bare (110)-oriented molybdenum surface, surface Mo atom (bonded to 10 Mo, and to Cl and B of the adsorbate; 0.1 Å above the adsorbate-free surface's top heavy atom; one of 3 alike) beside intact adsorbed BCl3, adsorbed at an areal density of 0.89/nm² by PBEsol ΔSCF on r²SCAN+rVV10 geometries (remark: its lab check passed, but had no case like this; at best metastable, as a reacted form is lower) => binding energy of the Mo 3d5/2 photoemission line (zero at the Fermi level, calibrated using one measured line) 227.85 eV, Mo 3d5/2 relative binding energy (substrate line set to zero) -0.04 eV